Simulation summary

Crystal & Space group & Case & Method & Remark & Atomic p spin population ρ$_{p}$ (PAW sphere) [electrons] \\
\hline
monoclinic HfO$_{2}$ & - & Ti$_{\mathrm{Hf}}$-O$_{\mathrm{i}}$ pair, charge -1, spin 1/2, about C1 symmetry, nucleus: O with 2 O at 2.03 to 2.30 Å and 3 Hf at 2.12 to 2.32 Å, part of the defect and with the most spin & HSE & this charge is never the stable one & 0.508 \\
wurtzite AlN & P6$_{3}$mc & Ti$_{\mathrm{Al}}$-Zr$_{\mathrm{Al}}$ pair, charge +1, spin 1/2, about Cs symmetry, nucleus: N with 3 Al at 1.88 to 1.93 Å, 1 Ti at 2.05 Å and 1 Zr at 2.87 Å, 2.05 Å from the atom with the most spin & HSE & - & 0.009 \\
alpha-Al$_{2}$O$_{3}$ & R-3c & Si$_{\mathrm{Al}}$-Zr$_{\mathrm{Al}}$ pair, charge +1, spin 1/2, about C1 symmetry, nucleus: O with 1 Si at 1.69 Å, 2 Al at 1.90 to 2.17 Å and 1 Zr at 2.09 Å, 2.09 Å from the atom with the most spin & HSE & this charge is never the stable one & 0.015 \\